O monovacancy close to the am-SiO2/beta-Ga2O3(-201) heterointerface, 1.0 Å into β-Ga2O3 from interface 1, site bonded to 3 Ga; TASK (remark: one site in one model; shallow levels aren't counted); equilibrium charge state for E_F at E_V of β-Ga2O3: 2 e; stable charge with the Fermi level at the CBM of β-Ga2O3: 0.00 e
OH adsorbed on hydroxylated α-Al2O3(1-102), with 4.1 terminal OH and 4.1 bridging OH per nm², non-dissociative adsorption, θ = 0.82 nm⁻²; rev-vdW-DF2//r²SCAN+rVV10 (remark: not checked against measurements; a bond of the surface opens); binding energy to the surface (negative if bound): -2.09 eV
rutile GeO2, substitutional Zn on the Ge site (Zn_{Ge}), net spin moment: 3 μB for charge +1, 2 μB for charge 0; HISS (remark: such barriers missed their lab check, and real ones can be far lower); classical hole capture barrier at charge 0 from the configuration coordinate diagram: 0.06 eV; Marcus barrier for hole capture in charge state 0: 0.06 eV
interstitial B at the Σ5 (310)[001] symmetric tilt grain boundary in CsCl-type NiAl, one B atom per 0.52 nm² of boundary, pulled along its normal at 0 K with the lateral lattice held, 112-site bicrystal 5.7 Å across at its narrowest with boundaries 13 Å apart; DFT (r2SCAN) (remark: not checked against measurements; usually a few % past an instability); ideal tensile strength (ITS, max. normal stress): 23.4 GPa
trigonal ZrS2 (P-3m1), cleavage on the (10-10) plane, 1T, fracture plane between atomic planes 1.06 Å apart, S termination on both cleaved faces; r²SCAN+rVV10; rigid decohesion energy at an opening of 1.05 Å: 1.227 J/m^2; rigid decohesion energy at an opening of 1.4 Å: 1.529 J/m^2; rigid decohesion energy at an opening of 1.9 Å: 1.785 J/m^2; rigid decohesion energy at an opening of 2.6 Å: 1.959 J/m^2; rigid decohesion energy at an opening of 3.6 Å: 2.062 J/m^2; rigid separation energy in the large-separation limit: 2.146 J/m^2
conversion of adsorbed Ir(cod) and adsorbed O into adsorbed Ir and adsorbed cyclo[CH(O)CH2CH2CHCHCH2CH2CH] on iridium(100), cod: 1,5-cyclooctadiene; harmonic transition-state theory on r²SCAN+rVV10//rev-vdW-DF2 (remark: the same calculation in rev-vdW-DF2 missed its lab check on barriers; only an estimate, as no saddle converged); log10 of the forward rate constant in s⁻¹ at 200 °C, per site at unit coverages: -14.5; log10 of the forward rate constant in s⁻¹ at 300 °C, per site at unit coverages: -9.8; log10 of the forward rate constant in s⁻¹ at 400 °C, per site at unit coverages: -6.6; common logarithm of the rate constant of the back reaction in s⁻¹ per site, at 300 °C and unit coverages: -1.6
bixbyite In2O3 (Ia-3), interstitial N, net spin 1 μB at charge +2 and 2 μB at charge +1; HISS (remark: from an extrapolated curve; such values missed their lab check); E_rel (q = +1, from the q = +2 geometry): 3.74 eV
cubic C (Fd-3m), Ge on C's site at the Frank partial of interstitial type, Burgers vector 1/3⟨111⟩, line along ⟨110⟩, fault plane (111), core structure: 5/7 ring, with every atom fourfold, one defect per 10.1 Å of line; dielectric-dependent r²SCAN hybrid on r²SCAN geometries (remark: the same calculation in r2SCAN missed its lab check in Si); dislocation binding energy of the defect with charge 0, positive if attractive: 4.04 eV
the first intermediate in the aqueous cleavage of the Si-Ge bond of Si(OH)F2-GeH3 (a cluster model of SiGe) by HF2⁻, 3 further explicit waters, etchant at 1 mol/L, associative path; at this point: adduct; B3LYP-D4/C-PCM; Si–Ge distance to the leaving group: 2.395 Å
the gas-phase dissociation BH(tBu)2⁺ → BH(tBu) + tBu⁺; ωB97M-V//ωB97X-D3(BJ) (remark: not checked against measurements); dissociation energy (T = 0 K): 1.85 eV
amorphous In-Ga-O with In:Ga = 3:1, O atom (bonded to 3 In; 2.40 Å from the defect) at interstitial H (charge -1; as a hydroxyl; nearest metals In at 2.5 Å, Ga at 2.7 Å, In at 2.8 Å, In at 2.8 Å and In at 3.1 Å); DFT (r2SCAN) (remark: not checked against measurements; a learned potential made the glass; metals trap two of the electrons, and in HSE06 such forms are almost never as stable as charge +1; without the cell's charged background, about 0.2 eV higher per unit of positive charge; with the core hole its sign may differ); initial-state O 1s binding energy relative to the average for oxygen in the defect-free film: -0.24 eV; initial-state ΔBE(O 1s) vs. the same atom without the defect: 0.13 eV
initially bare Rh(100), after adsorbing 10.5 N per nm², 1.15 nm² cell; r²SCAN+rVV10 (remark: a rebuilt layer, which a real surface needn't reach; its electronic state is in doubt; r2SCAN+rVV10's magnetism here may be an artefact); mean net atomic charge (Bader) of added N with 3 Rh neighbours: -0.71 e; mean bonded N-Rh interatomic distance, added N attached to 3 Rh: 1.884 Å